Compound	Case	Theory	Mean length of its Se-Mo bonds to the surface (before the kick) [Å]	Bader partial charge on the recoil selenium atom before it is kicked [e]	Mean Bader charge on the bonded Mo neighbors before the kick [e]
single MoSe2 sheet	recoil ejection of Se from the surface, selenium at the very top of the slab, attached through 3 Se–Mo bonds, recoiling perpendicularly outward, 0 K, 1.51 nm² cell	r2SCAN meta-GGA	2.53	-0.46	0.91